Simulation summary

We ran PBEsol on HSE06 geometries on a substitutional gallium impurity at the indium site adjacent to a substitutional molybdenum impurity at the indium site in bixbyite indium oxide (charge +2, spin 1/2, on the In site with 6 O at a mean 2.19 Å and the In site with 6 O at a mean 2.19 Å, about C1 symmetry, nucleus: In with 6 O at 2.15 to 2.35 Å, 3.36 Å from the atom with the most spin) (remark: the isotropic part lacks core polarization) and found that its isotropic ¹¹⁵In hyperfine coupling a is 108 MHz and its axial ¹¹⁵In hyperfine coupling b (A∥ = a + 2b) is 0.66 MHz.